Calculated properties

Sc$_6$Se$_2$S$_3$ [C2/m, #12] by HSE06 -> density of states within about 0.4 eV of the Fermi level 0.402 states/eV per atom
Ti$_2$PBi [P6$_3$/mmc, #194], neutral H interstitial, 32-site supercell by r2SCAN+D3(BJ)+SOC -> density of states within about 0.4 eV of the Fermi level 0.474 states/eV per atom
CoCr$_4$InSe$_8$ [I-4m2, #119], As-on-Se substitution (next to 3 Cr and 1 In), 1/16 substitution by PBEsol -> density of states within about 0.4 eV of the Fermi level 0.421 states/eV per atom, spin polarisation near the Fermi level 73.40 %, net spin moment of the cell 18.67 μB, largest spin moment on one atom 2.850 μB
WTaSi [Pnma, #62], Nb-on-Ta substitution, 1/8 substitution by PBEsol -> density of states within about 0.4 eV of the Fermi level 0.603 states/eV per atom
Hf$_8$CN$_5$ [Cm, #8], neutral O interstitial, 28-site supercell by HSE06 -> density of states within about 0.4 eV of the Fermi level 0.334 states/eV per atom
PtNiTa$_2$Si$_2$ [P-4m2, #115] by LDA -> density of states within about 0.4 eV of the Fermi level 0.906 states/eV per atom
Nb$_4$Ta$_3$C$_7$ [R-3m, #166], P-on-C substitution (site 2 of 4), doped with 14.3% phosphorus by r2SCAN -> density of states within about 0.4 eV of the Fermi level 0.353 states/eV per atom
La6Ge3I5 [P-1] by mBEEF -> density of states within about 0.4 eV of the Fermi level 0.264 states/eV per atom
Mo$_8$WTa$_3$ [P1, #1], neutral vacant Ta site (site 1 of 3), 24-site supercell by r2SCAN+SOC -> density of states within about 0.4 eV of the Fermi level 0.625 states/eV per atom
Y₂MnNi₄P₃ [No. 115], rhenium incorporated on the manganese sublattice, 1 of 4 replaced by r2SCAN -> density of states within about 0.4 eV of the Fermi level 0.542 states/eV per atom, spin polarisation near the Fermi level 7.41 %, net spin moment of the cell 12.22 μB, largest spin moment on one atom 3.699 μB
PtAg3 [Pm-3m] by HSEsol -> density of states within about 0.4 eV of the Fermi level 0.235 states/eV per atom
V$_4$N$_3$ [I4/mmm, #139] by LDA -> density of states within about 0.4 eV of the Fermi level 0.663 states/eV per atom
Zr2FeSi2 [C2/m], neutral C interstitial, 30-atom cell by LDA -> density of states within about 0.4 eV of the Fermi level 0.615 states/eV per atom
Ni$_2$La$_5$Sb [Fmmm, #69], Si-on-Sb substitution, 1/4 substitution by HSE06 -> density of states within about 0.4 eV of the Fermi level 0.827 states/eV per atom
RuMgAs [Pnma, #62], Sn-on-As substitution, 1/8 substitution by r2SCAN -> density of states within about 0.4 eV of the Fermi level 0.406 states/eV per atom
LaAg9Zn3 [P-1], Mg substituting for Ag (10-fold site), 1 in 18 by N12 -> density of states within about 0.4 eV of the Fermi level 0.436 states/eV per atom
Cr$_2$W$_3$N$_5$ [P-6m2, #187], vanadium-on-W substitution (site 2 of 2), 1/12 substitution by LDA -> density of states within about 0.4 eV of the Fermi level 0.669 states/eV per atom
Rh$_7$Yb$_4$Sb$_6$ [Im-3m, #229], Au-on-Rh substitution (6-fold site), 1/14 substitution by r2SCAN (remark: doubtful) -> density of states within about 0.4 eV of the Fermi level 3.842 states/eV per atom
Sn$_4$Au$_2$NiPd [P2/m, #10], Ge-on-Sn substitution (6-fold site), 1/16 substitution by AM05 -> density of states within about 0.4 eV of the Fermi level 0.420 states/eV per atom
NiSr$_2$H$_5$ [I4mm, #107], neutral Sr self-interstitial, 32-site supercell by r2SCAN (remark: doubtful: the cells may be in different spin or electronic states, so their differences needn't come from the stated change) -> density of states within about 0.4 eV of the Fermi level 0.170 states/eV per atom
Rh$_2$MgSi [P4/mmm, #123], neutral Rh on the Mg site, 32-site supercell by HSEsol (remark: doubtful: a missing or small moment may come from starting with too little spin, or none) -> density of states within about 0.4 eV of the Fermi level 0.277 states/eV per atom
Mo$_5$Ta$_4$Ti [P4/mmm, #123], vanadium-on-Ti substitution, 1/4 substitution by r2SCAN -> density of states within about 0.4 eV of the Fermi level 0.891 states/eV per atom
TiPdIn [P-62m] by BEEF-vdW -> density of states within about 0.4 eV of the Fermi level 0.856 states/eV per atom
Rh$_2$IrHf [P4/mmm, #123] by PBEsol -> density of states within about 0.4 eV of the Fermi level 0.850 states/eV per atom